Computed values

* Au5In2Sn (space group I4/mmm): MS-B86bl (remark: doubtful: it includes the strain energy of another functional's geometry) formation energy -0.09 eV per atom
* InAlSe2 (space group R-3m): TM formation energy -0.59 eV per atom